## trigonal SbTe [P-3m1, No. 164], Ti incorporated on the Sb sublattice (Ti_Sb) (site 3 of 3), 1 of 18 replaced
r2SCAN+D3(BJ) results
remark: doubtful: the moment doesn't fit the electron count, so bands are partly filled on this k-mesh
net spin moment of the cell: 0.556 μB
largest spin moment on one atom: 0.159 μB

## RaPtBr6 [R-3m]
PBEsol results
volume: 30.4 Å³/atom

## tetragonal LaZnAl₂Si [I4mm, No. 107], neutral vacant La site (Va_La), 25-atom host supercell
AM05 results
density of states within about 0.4 eV of the Fermi level: 0.425 states/eV per atom

## hexagonal vanadium diselenide (VSe₂) [P6₃/mmc, No. 194]
rVV10+SOC results
density of states within about 0.4 eV of the Fermi level: 0.574 states/eV per atom
largest spin moment on one atom: 0.900 μB
largest orbital moment on one atom, in size: 0.008 μB

## Ga3Al3B2P8 [R3m], As substituting for P (site 1 of 8), 1 in 24
r2SCAN results
substitution energy: 0.05 eV

## hexagonal Zr₂In [P6₃/mmc, No. 194], (11-20) facet, d_slab = 10.0 Å
PBEsol results
density of states within about 0.2 eV of the Fermi level: 1.221 states/eV per atom

## orthorhombic HfMoGe [Pnma, No. 62], (100) facet, d_slab = 13.9 Å
HSE06 results
density of states within about 0.2 eV of the Fermi level: 0.396 states/eV per atom

## La3Bi2Te [P-3m1], neutral Te interstitial, 24-atom cell
HSE06 results
density of states within about 0.4 eV of the Fermi level: 0.253 states/eV per atom

## Ba2Au5Ge3 [P-4m2], neutral Au vacancy (site 3 of 4), 30-atom cell
PBEsol results
density of states within about 0.4 eV of the Fermi level: 0.410 states/eV per atom

## cubic MgTiIrRh [F-43m, No. 216], neutral Mg antisite on the Ir site (Mg_Ir), 32-atom host supercell
r2SCAN results
mean outward shift of the defect site's first shell of neighbours: 0.061 Å
largest shift of a host atom: 0.085 Å

## trigonal HgZn₂S₂Se [P3m1, No. 156], (11-20) facet, d_slab = 6.0 Å
PBEsol results
calculated band gap: 1.59 eV

## monoclinic Y₂OBr₂ [C2/m, No. 12], 2D sheet, 1L
r2SCAN+D3(BJ) results
cleavage energy: 0.23 J/m2